Computed values

formula & system & theory & remark & result \\
\hline
amorphous HfO$_2$ sandwiched between Ti$_3$AlC(001) electrodes & O atom (bonded to 4 Hf at 2.03 to 2.46 Å; 3.2 Å from the defect's centre; 4.5 Å into the amorphous HfO2 from the electrode's outer plane) at Cl on O's site (1.9 Å into the amorphous HfO2 from the electrode's outer plane) in a stack & PBEsol ΔSCF on r2SCAN geometries & atoms' shifts narrowly missed their lab check; one small model of the interface; the stack's own moments are left out; the shift's zero is unsure by a few tenths of an eV & ΔE$_B$(O 1s) relative to the mean E$_B$ 3 to 5.5 Å from the metal in amorphous HfO$_2$ without the defect -0.17 eV; initial-state binding-energy shift ΔE$_{init}$ of O 1s w.r.t. the site average in pristine a-HfO$_2$ at a distance of 3 to 5.5 Å from the metal -0.17 eV; core-hole screening contribution to the O 1s binding energy shift, referenced to the average over sites 3–5.5 Å from the metal in defect-free a-HfO$_2$ 0.00 eV \\
amorphous In2O3 & O atom (of a hydroxyl; neighbours In at 2.11 Å (which has 5 O), In at 2.25 Å (4 O), In at 2.46 Å (5 O); H at 1.027 Å; 1.03 Å from the defect) at interstitial H (charge -1; as a hydroxyl; nearest metals In at 2.5 Å, In at 2.7 Å, In at 2.8 Å, In at 2.9 Å and In at 2.9 Å) & HSE06 ΔSCF on r2SCAN geometries & a learned potential made the glass; it may ionize in a larger cell; metals trap two of the electrons, and in HSE06 such forms are almost never as stable as charge +1; includes a lasting rearrangement of the glass; without the cell's charged background, about 0.2 eV higher per unit of positive charge & O 1s core-level binding energy shift relative to the O average in the defect-free film 0.56 eV \\
amorphous Ga-Zn-O with Ga:Zn = 1:2 & O atom (neighbours Ga at 1.91 Å (which has 4 O), Zn at 1.97 Å (4 O), Zn at 2.09 Å (4 O), Zn at 2.21 Å (4 O)), defect-free, melt-quenched sample 5 & r2SCAN ΔSCF & not checked against measurements; a learned potential made the glass & O 1s core-level binding energy shift relative to the O average in the defect-free film -0.10 eV \\
bare zinc-blende ZnS(110) & O atom (bonded to C, and to Zn of the surface) of intact adsorbed acetic acid, coverage 0.82 per nm² & PBEsol ΔSCF on r2SCAN+rVV10 geometries & not checked against measurements & O 1s binding energy shift relative to O bonded to C in gas-phase AcOH -0.20 eV \\